DFT results

Q: What does r2SCAN+rVV10 give for a vacuum-separated Hf0.5Zr0.5O2 (100) slab containing 6 cation planes and constructed from the antipolar orthorhombic structure (space group Pbca) (indexed on a 10.0 × 5.2 × 5.1 Å cell, Hf and Zr in alternate planes, with 1 × (O replaced by 2 F) on each face per 27 Å² cell) (remark: not checked against measurements; the k-mesh can miss a band edge)?
A: The electron affinity (from the bulk band edge, mean of both faces) is 4.54 eV.

Q: What does r2SCAN+rVV10 give for a free-standing α-Ga2O3(01-12) thin film (corundum, R-3c, 14 cation layers) (indexed on a 5.0 × 5.0 × 13.4 Å cell, bare) (remark: not checked against measurements; the k-mesh can miss a band edge)?
A: The electron affinity (from the bulk band edge, mean of both faces) is 3.82 eV.

Task: estimate the one-shot HSE06 on r2SCAN+rVV10 orbitals and geometries result for an M-phase (P21/c) ZrO2 (011) film with 10 layers of metal ions and vacuum on both sides (bare) (remark: not checked against measurements; the k-mesh can miss a band edge).
Answer: electron affinity (from the bulk band edge, mean of both faces) 1.70 eV

Q: What does HSE06 on r2SCAN+rVV10 geometries give for a free-standing (001) slab of tetragonal (P42/nmc) HfO2 with 6 cation layers (indexed on a 3.6 × 3.6 × 5.2 Å cell, 2×1 cell, bare) (remark: not checked against measurements; it may have no barrier to the lower form; only metastable; the k-mesh can miss a band edge)?
A: The electron affinity (from the bulk band edge, mean of both faces) is 2.79 eV.

Task: estimate the r2SCAN+rVV10 result for a freestanding anatase-phase (I41/amd) TiO2 nanosheet with (112) faces and 8 cation layers (bare) (remark: not checked against measurements; the k-mesh can miss a band edge).
Answer: electron affinity (from the bulk band edge, mean of both faces) 5.63 eV

Q: What does one-shot HSE06 on r2SCAN+rVV10 orbitals and geometries give for a free-standing (110) film of 7 cation layers cut from zinc blende (F-43m) ZnO (indexed on a 4.5 × 4.5 × 4.5 Å cell, bare) (remark: not checked against measurements; the k-mesh can miss a band edge)?
A: The electron affinity (from the bulk band edge, mean of both faces) is 4.83 eV.

Q: What does one-shot HSE06 on r2SCAN+rVV10 orbitals and geometries give for an unsupported 4-cation-layer slab model of the rutile (P42/mnm) GeO2 (110) surface (2×1 cell, with 4 H2O taken up on each face per 36 Å² cell) (remark: not checked against measurements; some molecules are loosely bound and turn easily; sensitive to the arrangement of H; the k-mesh can miss a band edge)?
A: The electron affinity (from the bulk band edge, mean of both faces) is 3.55 eV.

Q: What does one-shot HSE06 on r2SCAN+rVV10 orbitals and geometries give for a free-standing (110) film of 10 cation layers cut from zinc blende (F-43m) AlN (indexed on a 4.4 × 4.4 × 4.4 Å cell, bare) (remark: not checked against measurements; the k-mesh can miss a band edge)?
A: The electron affinity (from the bulk band edge, mean of both faces) is 2.53 eV.